First-principles data

ordered Hf$_{0.5}$Zr$_{0.5}$O$_{2}$ (Pc), Si–Sc defect pair (Si$_\text{Hf}$–Sc$_\text{Hf}$), modeled as an ordered alloy
functional: DFT-r2SCAN
remark: some electrons of Sc_Hf–Si_Hf(-2) may be the host's own
transition level above valence band (-1/-2): 4.15 eV

β-NaGaO$_{2}$, Si incorporated on the Ga sublattice (Si$_\text{Ga}$)
functional: DD-RSH-CAM
transition level above valence band (+1/0): 6.82 eV
transition level below conduction band (+1/0): 0.13 eV